{"formula": "the reaction Ru(CH2CHCHCH)(PhEt)* → Ru(PhEt)* + CH2CHCHCH* on Ru(10-15)", "case": "PhEt: ethylbenzene", "xc": "RPBE//rev-vdW-DF2", "remark": "this method puts whole depositions too far uphill", "reaction energy (each species adsorbed separately) [eV]": -0.03}
{"formula": "clean Mo(110)", "case": "reaction MoCl5 → MoCl4* + Cl* at a full inhibitor layer of ethanethiol (bound by EtSH → C2H5S* + ½ H2; 5.9 per nm²), lateral cell area: 1.54 nm²", "xc": "optB88-vdW//r2SCAN+rVV10", "remark": "not checked against measurements; the inhibitors move aside, over an unknown barrier", "reaction energy (from the separated reactants to the adsorbed products) [eV]": -1.45}